First-principles data

Formula; Symmetry; Theory; net magnetization [μB per atom]
Cu11Ti16P16S8; P-3m1, trigonal; r2SCAN; 0.00
Al4MgAs4Te; Pmn2_1, orthorhombic; r²SCAN+rVV10; 0.00
Re2MoAs7; Cmce, orthorhombic; r²SCAN+rVV10; 0.00
Ta4Hf4Si9P3S4; P4mm, tetragonal; r2SCAN; 0.00
ordered Hf0.4Zr0.6Ge; I4/mmm, tetragonal; r2SCAN; 0.00
AgInTeSe; I212121; r²SCAN+rVV10; 0.00
V3(PO4)2; P21/c; HSE06; 0.00
AlCsTe2; I4/mcm, tetragonal; HSE06+D3; 0.00
W6TeBr3Cl7; R32, rhombohedral; r²SCAN+rVV10; 0.00
YZr11N16; Pm; r2SCAN; 0.00
Be4CoSi; F-43m, cubic; PBEsol; 0.00
AlFe3Ta2Sb; R3m, rhombohedral; r2SCAN; 0.00